{"formula": "Cu2MgSiSe2S2", "sg": "Pmn21", "xc": "r²SCAN+rVV10", "cell volume per atom [Å3/atom]": 20.0}
{"formula": "CdNa2GeO4", "sg": "I-4", "xc": "TASK", "TASK-calculated energy separation between the lowest direct gap and the fundamental gap [eV]": 0.19}
{"formula": "RhZnNa2O4", "sg": "P2/m", "xc": "r²SCAN", "net magnetic moment μ [μ_B/atom]": 0.12}
{"formula": "defect chalcopyrite Ga2HgTe4", "xc": "r²SCAN", "cell volume per atom [Å3/atom]": 32.7}
{"formula": "BeZnTe2", "sg": "I-42d", "xc": "r²SCAN, from the elastic constants", "compressional wave speed in the polycrystal [km s⁻¹]": 4.27, "polycrystalline shear wave velocity vs [km s⁻¹]": 2.47, "elastic Debye temperature [K]": 275}
{"formula": "Sr6MgZr(BO3)6", "sg": "R-3", "xc": "r²SCAN", "bulk modulus B0 [GPa]": 83}
{"formula": "BiSb3Te6", "sg": "R3m", "case": "temperature: 600, bands: hse06, carriers: electrons, doping: 19", "xc": "phonons at Γ and the response to a field (r²SCAN+rVV10)", "low-frequency dielectric constant used as input to AMSET": 129.9, "effective PO phonon energy ħω_PO [meV]": 17}
{"formula": "Sr4CaO5", "sg": "I4/m", "xc": "HSE06", "theoretical bandgap [eV]": 4.88}